Calculated properties

According to r²SCAN+rVV10, the rubidium zinc tin telluride Rb2ZnSnTe4 (I-42m) has a net magnetic moment μ of 0.00 μB/atom. At the r²SCAN+rVV10 level, Rb4PtBi2 intermetallic (Immm) shows a volume of 46.1 Å³ per atom. According to r2SCAN, spinel AgIn5S8 has an E_form of -0.73 eV/atom. At the PBEsol level, Si: the Si(001) surface with 6 F added, structure 2e3b1e shows an energy relative to the initial configuration of -0.49 eV. At the r2SCAN level, NiGeTe (P21/c) shows an E_form of -0.17 eV/atom. According to r2SCAN, LaRuCuSn2 intermetallic (P4/nmm) has a volume of 21.9 Å³ per atom. At the r²SCAN+rVV10 level, GaCl (Cmcm) shows a net magnetic moment μ of 0.00 μB/atom. According to PBE, a (103) slab of Ir2Be intermetallic (I4/mmm) has a γ_surf of 2.16 J m⁻².